Simulation summary

bare Ru(0001) versus β-Si3N4(0001) with 6.0 Si-H and 6.0 NH per nm², initial uptake of tricarbonyl(trimethylenemethane)ruthenium with no inhibitor, precursor at 10 Pa; transition-state theory on optB88-vdW//r2SCAN+rVV10 (no better than guessing on published processes) (remark: r2SCAN+rVV10 missed its lab check on sticking probabilities; first steps on ideal surfaces, not a film's selectivity; this approach missed its lab check on selectivity; uptake on H-terminated Si3N4 is rough; uptake on Ru(0001) may be too high); log10 of the adsorption rate ratio Ru(0001)/H-terminated Si3N4 at 150 °C: 18.2; log10 of the adsorption rate ratio Ru(0001)/H-terminated Si3N4 at 250 °C: 15.8; log10 of the adsorption rate ratio Ru(0001)/H-terminated Si3N4 at 350 °C: 14.1